Compound, System, Method, Remark, Result
amorphous InGaZnO4 (cooled at 3 K/ps), "Ga atom (neighbours O at 1.85, 1.87 and 1.87 Å; nearest metal Ga at 3.15 Å; 1.87 Å from the defect) with the most spin in its sphere at an O vacancy (charge +1; the missing O was bonded to 1 In, 1 Ga and 1 Zn; nearest metals Ga at 1.9 Å, In at 2.1 Å, Zn at 2.2 Å, Ga at 3.6 Å and Ga at 3.7 Å)", HSE06 on r2SCAN geometries, not checked against measurements; a learned potential made the glass; this method's Ga and In couplings were 30 to 70% too small in two measured radicals; the isotropic part lacks core polarization; this form is never the stable one in HSE06, isotropic ⁶⁹Ga hyperfine coupling 2504 MHz; principal ⁶⁹Ga hyperfine value (smallest in size) 2431 MHz; principal ⁶⁹Ga hyperfine value (middle in size) 2432 MHz; principal ⁶⁹Ga hyperfine value (largest in size) 2649 MHz
Hf2Si2O5N2 with an amorphous structure, "reaction Hf-N + H2O → Hf-OH + H-N of one molecule with one Hf-N bond, at one 2.08 Å bond picked for a low transition state and for a low product, with the attacked Hf bonded to 3 N and 2 O, and the leaving N to 1 Si and 2 Hf at angles of 97° and 117° to the bond", r2SCAN on r2SCAN+rVV10 geometries, not checked against measurements; a learned potential made the glass; other bonds change too; the search is unsure in glasses with a metal, energy of the molecule beside the bond before it reacts (relative to the free gas and the empty glass) -0.59 eV
Si, "nearest-neighbor Cr_i–C_Si pair, charge 0, Cs symmetry, local vibrational mode: the 2nd highest of 2 found about its light atoms", r2SCAN meta-GGA, further local modes may be missing, isotope shift of the harmonic wavenumber (¹³C in place of ¹²C at the defect's C) -19.1 cm-1
bare monoclinic-phase HfO2 (001) substrate, "surface Hf atom (bonded to 6 O; 0.9 Å below the adsorbate-free surface's top heavy atom) beside reacted HBr (split into Br (on Hf) and H (on O)), coverage = 0.95/nm2", r2SCAN ΔSCF on r2SCAN+rVV10 geometries, "its lab check passed, but had no case like this; the surface is metastable, as it has a lower form; its calibration, in a metal, may not carry over; other products may be lower; less sure for a transition metal in a compound", "core-level Hf 4f7/2 binding energy (from the vacuum level of the adsorbate-free surface, calibrated to one measured line) 22.15 eV"